1. SrAuBi (R3m): DFT (PBEsol) formation energy from the elements -0.70 eV per atom
2. monoclinic TiSn2Se3Te3 (Cm): r2SCAN+rVV10 formation energy from the elements -0.50 eV per atom
3. trigonal Ti3Se2Te4 (P-3m1): HSE06+D3(BJ) formation energy from the elements -0.97 eV per atom
4. cubic ZnV3 (Pm-3m): PET-OMat-S (machine-learned potential) formation energy from the elements 0.06 eV per atom
5. orthorhombic Ga2SiO5 (Pnma): DFT (PBEsol) formation energy from the elements -2.29 eV per atom
6. tetragonal GaAlZnLaGe (P4mm): DFT (PBEsol) formation energy from the elements -0.48 eV per atom
7. rhombohedral MoTaS2Te2 (R3m): MACE-MPA-0 (machine-learned potential) (remark: doubtful: it includes the strain energy of another functional's geometry) formation energy from the elements -0.56 eV per atom
8. Ba5SnS6 (C2/m): PET-OMat-S (machine-learned potential) formation energy from the elements -1.79 eV per atom
9. orthorhombic CrTi5 (Cmmm): rMS-RPBEl (remark: doubtful: it includes the strain energy of another functional's geometry) formation energy from the elements 0.06 eV per atom
10. orthorhombic TlCu3S6 (Cmmm): MS-B86bl (remark: doubtful: it relaxed to a cell whose proportions differ from the given one's by over 8%) formation energy from the elements 0.21 eV per atom
11. ZrPtSSe3 (Pm): r2SCAN+D3(BJ) formation energy from the elements -0.97 eV per atom
12. tetragonal Ru3Mo2 (I4/mmm): DFT (PBEsol) formation energy from the elements 0.26 eV per atom
13. tetragonal AlFeO4 (I41md): DFT (PBEsol) formation energy from the elements -1.90 eV per atom
14. tetragonal SnGeSi4N8 (I-4): DFT (PBEsol) (remark: doubtful: two programs disagree under PBEsol) formation energy from the elements -0.68 eV per atom
15. tetragonal CuNa5O2Te (P4/mmm): rev-vdW-DF2 (remark: doubtful: it includes the strain energy of another functional's geometry) formation energy from the elements -1.16 eV per atom
16. orthorhombic Rh2CrZr (Pmmm): DFT (PBEsol) formation energy from the elements -0.40 eV per atom
17. tetragonal Ca2TeSe2 (I4/mmm): DFT (PBEsol) formation energy from the elements -1.42 eV per atom
18. hexagonal Ga2ZnSiO6 (P-6m2): MACE-MPA-0 (machine-learned potential) (remark: doubtful: it includes the strain energy of another functional's geometry) formation energy from the elements -1.88 eV per atom
19. AlAuB4 (P6/mmm): MS2 formation energy from the elements 0.22 eV per atom
20. tetragonal RhTa (P4/nmm): DFT (PBEsol) formation energy from the elements -0.39 eV per atom
21. CoNi2Al (P4/mmm): DFT-LDA formation energy from the elements -0.36 eV per atom
22. orthorhombic Pt2GeSn (Fdd2): SOGGA formation energy from the elements -0.53 eV per atom
23. trigonal In5Cu3Ag2 (P3m1): DFT (PBEsol) formation energy from the elements 0.14 eV per atom
24. rhombohedral Pt2VS6 (R-3), spin-polarized, FM: r2SCAN+rVV10 formation energy from the elements -0.63 eV per atom
25. BeZnTe2 (Pm), Pm order with 58% unlike pairs: MACE-MPA-0 (machine-learned potential) formation energy from the elements -0.43 eV per atom
26. PbHgSe2 (I-42d): vdW-DF3-opt2 formation energy from the elements -0.19 eV per atom
27. orthorhombic NiHf3 (Cmcm): r2SCAN meta-GGA formation energy from the elements -0.23 eV per atom
28. W2Ru (I4/mmm): r2SCAN+rVV10 formation energy from the elements 0.27 eV per atom
29. tetragonal Pb2AuNi9 (P4/mmm): SevenNet-l3i5 (machine-learned potential) formation energy from the elements 0.12 eV per atom
30. Co5PbGe (P4/mmm): MACE-MPA-0 (machine-learned potential) formation energy from the elements 0.32 eV per atom
31. tetragonal AlScLa2O6 (I4/m): r2SCAN meta-GGA formation energy from the elements -3.76 eV per atom
32. tetragonal Hf4CAs (I41md): r2SCAN meta-GGA formation energy from the elements -0.61 eV per atom